We ran r2SCAN on WFePt2 (P4/mmm) and found that its volume is 14.6 A^3/atom.
We ran SevenNet-0 (machine-learned potential) on Al2Ga2P3Sb (Pm) and found that its volume is 22.6 A^3/atom.
We ran SevenNet-0 (machine-learned potential) on RuNi2Pt3 (Amm2) and found that its volume is 13.9 A^3/atom.
We ran PBEsol on HfTi3Rh4Si4 (Pm) and found that its volume is 14.5 A^3/atom.
We ran SevenNet-0+D3(BJ) (machine-learned potential) on ZrS2Br2 (C2/m) and found that its volume is 25.3 A^3/atom.
We ran TM on AgB2S6Sr2 (C2/m) and found that its volume is 21.0 A^3/atom.
When Zn4SbPN6 (Cm) is calculated with HSE06, the volume is 11.7 A^3/atom.
We ran rVV10 on GeScTe3 (P21/m) and found that its volume is 30.8 A^3/atom.
We ran HSE12s on Hf3Ti3CoSb2 (P-62m) and found that its volume is 18.8 A^3/atom.
When In5Zn2Zr4 (P2/m) is calculated with SOGGA11, the volume is 22.0 A^3/atom.
We ran MACE-MPA-0 (machine-learned potential) on B4WY (Pbam) and found that its volume is 10.6 A^3/atom.
We ran HSE06 on I6MnRb2 (Fm-3m) and found that its volume is 41.3 A^3/atom.
We ran PET-MAD-S 1.6 (machine-learned potential) on Al3Ga3NP3As2 (Pm) and found that its volume is 19.3 A^3/atom.
We ran PBEsol on Cs2SnTe4Zn2 (C2/m) and found that its volume is 34.6 A^3/atom.
When GePtTa (Pnma) is calculated with r2SCAN, the volume is 16.0 A^3/atom.
When BiSiTe3 (P-31m) is calculated with r²SCAN+D3(BJ), the volume is 33.7 A^3/atom.